Calculated properties

crystal; symmetry; case; method; remark; result
rhombohedral Sn2Si3C2Ge3; R3m; (11-20)-oriented surface, film 7.4 angstroms in thickness; vdW-DF-C09; doubtful: it includes the strain energy of another functional's geometry; γ_surf 0.8 J/m2
NiAs-type chromium antimonide; -; (10-10)-oriented surface, film 3.4 angstroms in thickness; WC; doubtful: it includes the strain energy of another functional's geometry; γ_surf 1.2 J/m2
alpha-tin monoxide; P4/nmm; In replacing Sn, site fraction 1/16; PET-OMat-S (machine-learned potential); doubtful: it includes the strain energy of another functional's geometry; energy of substitution 0.5 eV
monoclinic BiTaS2Se2; Cm; 2D sheet, 1-layer; PBE+D3(BJ); -; D(E) averaged from about 0.2 eV below to about 0.2 eV above EF 0.221 states/eV per atom
L12-ordered Fe3Pt; -; (111)-oriented surface, film 4.3 angstroms in thickness; DFT (PBE); -; net magnetic moment μ 2.3 μB per atom
rhombohedral Li2MgSnGe2; R3m; -; PET-MAD-S 1.6 (machine-learned potential); -; "Voigt–Reuss–Hill shear modulus 29.48 GPa; aggregate Young's modulus Y (VRH) 71.93 GPa; elastic stiffness c11 80.56 GPa; elastic stiffness c12 25.67 GPa; elastic stiffness c13 20.48 GPa; elastic stiffness c33 91.31 GPa"
vacancy-ordered double perovskite Rb2TiCl6; Fm-3m; -; r2SCAN meta-GGA; -; theoretical Eg 2.5 eV
MoCSi; I4mm; -; r2SCAN+SOC; -; D(E) averaged from about 0.4 eV below to about 0.4 eV above EF 0.557 states/eV per atom
IrCoAl2; P4/mmm; neutral Ir-on-Co antisite, 32-atom cell; DFT (PBEsol); -; "mean radial shift ⟨Δr⟩ of the defect's first neighbours (negative if inward) 0.047 angstrom; maximum displacement of a host atom from its unrelaxed position 0.047 angstrom"
trigonal Pt3SeS5; P3m1; neutral S monovacancy (site 3 of 5), 36-atom simulation cell, with respect to the elemental phases; PBE+D3(BJ); -; formation enthalpy 2.1 eV
cubic CoRu3Si8; Pm-3m; -; DFT (PBEsol); doubtful: the cell and its end members may not have kept one structure; energy of mixing ΔE_mix (reference states: CoSi2 and RuSi2, both in space group Fm-3m) -9.297 meV per atom
hexagonal PdRuSi; P-62m; -; vdW-DF-C09; -; net magnetic moment μ 0.0 μB per atom